We ran PET-OMAD-S (machine-learned potential) on AlAu8 (I4/mmm, #139) and found that its incompressibility is 160 GPa. We ran PBEsol on W on the Sc site (WSc) in NiAs-type ScTe (P6_3/mmc, #194) (sublattice concentration 1/24) and found that its energy of substitution is 4.45 eV. We ran r2SCAN on a neutral La vacancy defect (VLa) in Al2LaSi2 (I4/mmm, #139) (45-atom supercell, elemental reference states) and found that its E_f is 2.70 eV. We ran r2SCAN+rVV10 on In substituting for Cu in stannite Cu2HgSiTe4 (I-42m) (1 in 8) (remark: doubtful) and found that its energy of substitution is 1.22 eV. When the (100) surface of B19 TiAu (Pmma) (4.6 Å film) is calculated with HSE06, the electron work function is 4.26 eV. We ran r2SCAN on the (110) surface of TiMnIrZn (F-43m) (4.2 Å film) (remark: doubtful) and found that its γ_surf is 1.78 J/m2. When the (10-10) surface of TaCaN2 (R-3m, #166) (5.4 Å slab) is calculated with r2SCAN, the electronic density of states near the Fermi level (within about 0.2 eV) is 0.298 states/eV per atom. When Ag6Au2Mn (P-1, #2) is calculated with PBEsol, the theoretical band gap Eg is 0.00 eV. When a sheet of InGaSe2 (Pmma) (1 layer) is calculated with HSE12s, the CBM depth below vacuum is 3.87 eV. We ran r2SCAN on the (11-20) surface of ordered Sn0.25Ge0.75Se0.75Te0.25 (R3m, #160) (6.1 Å slab) and found that its CBM depth below vacuum is 4.24 eV. We ran PBEsol on Cl on the Br site (ClBr) in CaHSBr (P6_3mc, #186) (sublattice concentration 1/18) and found that its energy of substitution is -0.31 eV. When K2TlCsS2 (Pmn2_1, #31) is calculated with SCAN (remark: doubtful: the cell and its end members may not have kept one structure), the mixing energy relative to CsKS and TlKS in the Pnma structure is 5.761 meV per atom. We ran r2SCAN on the (100) surface of La2Mg2Sb2N (I4/mmm, #139) (9.1 Å slab) and found that its ionisation energy is 3.35 eV. When the (100) surface of Ni2ScP2 (I4/mmm, #139) (5.6 Å slab) is calculated with HSE03 (remark: doubtful: it includes the strain energy of another functional's geometry), the γ_surf is 1.68 J/m2. We ran LDA on Te on the Cl site (Te(Cl)) in VNaCs2Cl6 (Fm-3m, #225) (16.7% Te-doped) and found that its electronic density of states near the Fermi level (within about 0.4 eV) is 0.346 states/eV per atom, its spin polarization near the Fermi level is 97.14 %, its net spin magnetisation per cell is 1 μB and its max. atomic spin moment ms is 1.268 μB. We ran r2SCAN on InRh4Mg5 (P4/mmm, #123) and found that its a-axis lattice constant is 3.140 Å and its lattice parameter c is 16.37 Å. When Cd on the Ag site (CdAg) in AgPt2Sc (I4/mmm, #139) (sublattice concentration 1/8) is calculated with SG4, the electronic density of states near the Fermi level (within about 0.4 eV) is 0.360 states/eV per atom. We ran N12 on Ta6Co7 (R-3m) (remark: doubtful: it includes the strain energy of another functional's geometry) and found that its formation energy is -0.25 eV/atom. When the (010) surface of W2GeSi3 (P21/m) (9.1 Å film) is calculated with HSE03+SOC, the theoretical band gap Eg is 0.00 eV. When Cl substituting for S (site 5 of 10) in AgZn3InS5 (P1) (1 in 20) is calculated with HSE06, the theoretical width of the largest electronic gap close to EF is 1.357 eV, the theoretical occupied-unoccupied gap is 0.554 eV, the net spin magnetisation per cell is 1 μB and the max. atomic spin moment ms is 0.249 μB. We ran HSE06 on Cs2TlTiCl6 (R-3) (remark: doubtful) and found that its theoretical width of the largest electronic gap close to EF is 2.714 eV. We ran DD-r2SCANH on Sr on the Ba site (SrBa) in CaBa2F6 (Immm, #71) (sublattice concentration 1/8) and found that its theoretical width of the largest electronic gap close to EF is 11.69 eV and its theoretical occupied-unoccupied gap is 11.69 eV. We ran PBEsol on the (110) surface of LuZn2 (Imma) (9.1 Å film) and found that its electron work function is 3.54 eV. When a neutral Ti-on-Al antisite in Ti2IrRhNi2Al2 (P-4m2) (32-atom cell) is calculated with PBEsol, the electronic density of states near the Fermi level (within about 0.4 eV) is 0.814 states/eV per atom.